A Zn atom (neighbours O at 1.89, 1.97, 1.99 and 2.12 Å; nearest metal In at 3.10 Å) in amorphous In-Zn oxide (In:Zn = 2:1) (defect-free, quenched sample 2) was studied in r2SCAN ΔSCF (remark: not checked against measurements; a learned potential made the glass), where its core-electron binding energy shift ΔCEBE of Zn 2p from the Zn mean in the defect-free film equals -0.28 eV.
Within r2SCAN ΔSCF, a Zn atom (with a share of the trapped electrons; neighbours O at 1.93, 2.00 and 2.00 Å; nearest metal In at 2.49 Å; 2.43 Å from the defect) at interstitial H (charge -1; as a hydroxyl; nearest metals Zn at 2.4 Å, In at 2.7 Å, In at 2.8 Å, Zn at 2.9 Å and In at 2.9 Å) in low-density a-InGaZnO4 (ρ = 4.75 g/cm³) (remark: not checked against measurements; a learned potential made the glass; metals trap two of the electrons, and in HSE06 such forms are almost never as stable as charge +1; includes a lasting rearrangement of the glass; without the cell's charged background, about 0.2 eV higher per unit of positive charge) is found to have a core-electron binding energy shift ΔCEBE of Zn 2p from the Zn mean in the defect-free film of -0.34 eV.
Within HSE06 ΔSCF on r2SCAN geometries, a Zn atom (with a share of the trapped electrons; neighbours O at 1.97, 1.97 and 2.01 Å; nearest metal Zn at 2.51 Å; 5.08 Å from the defect) at an O vacancy holding one H (charge -1; as H on metal; the missing O was bonded to 4 Zn; nearest metals Zn at 1.8 Å, Zn at 1.8 Å, Zn at 2.2 Å, Zn at 2.7 Å and Zn at 3.3 Å) in non-crystalline Ga-Zn oxide of metal composition Ga:Zn = 1:5 (remark: not checked against measurements; a learned potential made the glass; metals trap two of the electrons, and in HSE06 such forms are almost never as stable as charge +1; without the cell's charged background, about 0.2 eV higher per unit of positive charge) is found to have a core-electron binding energy shift ΔCEBE of Zn 2p from the Zn mean in the defect-free film of -0.61 eV.
A Zn atom (neighbours O at 1.97, 2.02 and 2.07 Å; H at 1.61 Å; nearest metal Zn at 2.90 Å; 1.61 Å from the defect) at interstitial H (charge -1; as H on metal; nearest metals Zn at 1.6 Å, Zn at 1.9 Å, In at 2.9 Å, Zn at 3.0 Å and Zn at 3.0 Å) in amorphous In-Zn oxide (In:Zn = 1:3) was studied in LAK ΔSCF on r2SCAN geometries (remark: not checked against measurements; a learned potential made the glass; usually not the lowest form at this charge; without the cell's charged background, about 0.2 eV higher per unit of positive charge), where its core-electron binding energy shift ΔCEBE of Zn 2p from the Zn mean in the defect-free film equals 0.29 eV.
A Zn atom (neighbours O at 1.95, 1.98 and 2.08 Å; H at 1.75 Å; nearest metal Zn at 2.80 Å; 1.75 Å from the defect) at interstitial H (charge -1; as H on metal; nearest metals Zn at 1.7 Å, Zn at 1.8 Å, Zn at 2.7 Å, Zn at 3.1 Å and Zn at 3.2 Å) in amorphous In-Ga-Zn oxide (In:Ga:Zn = 5:1:6) was studied in r2SCAN ΔSCF (remark: not checked against measurements; a learned potential made the glass; usually not the lowest form at this charge; without the cell's charged background, about 0.2 eV higher per unit of positive charge), where its core-electron binding energy shift ΔCEBE of Zn 2p from the Zn mean in the defect-free film equals 0.05 eV.
Within r2SCAN ΔSCF, a Zn atom (with a share of the trapped electrons; neighbours O at 2.02, 2.05 and 2.07 Å; nearest metal Zn at 2.51 Å; 5.13 Å from the defect) at interstitial H (charge -1; as a hydroxyl; nearest metals Zn at 2.5 Å, Zn at 2.6 Å, Zn at 2.7 Å, Ga at 2.8 Å and Ga at 2.8 Å) in a-InGaZnO (In:Ga:Zn = 1:3:6) (remark: not checked against measurements; a learned potential made the glass; metals trap two of the electrons, and in HSE06 such forms are almost never as stable as charge +1; without the cell's charged background, about 0.2 eV higher per unit of positive charge) is found to have a core-electron binding energy shift ΔCEBE of Zn 2p from the Zn mean in the defect-free film of 0.17 eV.
A Zn atom (bonded to 4 O at 1.88 to 2.17 Å; at the interface) in a stack of a-HfO2/a-InGaZnO4 stack was studied in PBEsol ΔSCF on HSE06 geometries (remark: atoms' shifts narrowly missed their lab check; one small model of the interface), where its ΔE_B(Zn 2p) referenced to the average line position inside the a-InGaZnO4 layer equals -0.07 eV, its ΔE_B(Zn 2p, initial state) relative to the amorphous InGaZnO4 interior mean equals 0.08 eV and its electronic relaxation contribution to the Zn 2p BE shift from the average over interior zinc atoms of the amorphous InGaZnO4 equals -0.15 eV.
Within PBEsol ΔSCF on HSE06 geometries, a Zn atom (bonded to 4 O at 1.89 to 2.07 Å and 1 Zn at 2.70 Å; 3.2 Å from the defect's centre; 4.4 Å into the amorphous InGaZn4O7 from the interface) at C on O's site with added H (charge +3; 1.8 Å into the amorphous InGaZn4O7 from the interface) in a stack of a-Al2O3/a-InGaZn4O7 stack (remark: atoms' shifts narrowly missed their lab check; one small model of the interface; includes a wider rearrangement of the stack; a lower structure may be missing) is found to have a ΔE_B(Zn 2p) relative to the same atom in the defect-free system of 1.00 eV, an initial-state part of the defect-induced Zn 2p BE shift (same atom, with vs. without the defect) of 1.15 eV and a Zn 2p ΔBE, final-state part (with defect minus without, same atom) of -0.15 eV.